Simulation summary

Q: What does DFT-HSE06 give for an aluminum-on-nitrogen antisite defect in AlN (charge -1, spin 1/2, about Cs symmetry, nucleus: Al with 4 Al at 2.25 to 2.27 Å, part of the defect and with the most spin) (remark: the isotropic part lacks core polarization)?
A: The ²⁷Al isotropic hyperfine coupling constant is 7.96 MHz and the axial hyperfine coupling constant b of ²⁷Al with A∥ = a + 2b is 60.5 MHz.

Task: estimate the r2SCAN on HSE06 geometries result for a tin atom occupying an aluminum lattice site in alpha-Al2O3 (space group R-3c) (charge 0, spin 1/2, about C3 symmetry, nucleus: Al with 6 O at 1.82 to 1.99 Å, 3.19 Å from the atom with the most spin, mean of 3 alike) (remark: this charge is never the stable one; the isotropic part lacks core polarization).
Answer: ²⁷Al isotropic hyperfine coupling constant -2.61 MHz and axial hyperfine coupling constant b of ²⁷Al with A∥ = a + 2b 0.41 MHz